Ti3CrRh2 in Cmmm
functional: r²SCAN
closest Ti–Cr contact distance: 2.55 Å
closest Ti–Rh contact distance: 2.65 Å

LuSeF in Pnma
functional: r²SCAN
closest Lu–F contact distance: 2.24 Å
closest Lu–Se contact distance: 2.78 Å

Na2Li3AuO4 in No. 12
functional: r²SCAN
closest Li–O contact distance: 1.97 Å
closest Au–O contact distance: 2.01 Å
closest Na–O contact distance: 2.26 Å

CsAuBrCl2 in No. 139
functional: r2SCAN+rVV10
closest Au–Cl contact distance: 2.34 Å
closest Au–Br contact distance: 2.44 Å
closest Cs–Br contact distance: 3.72 Å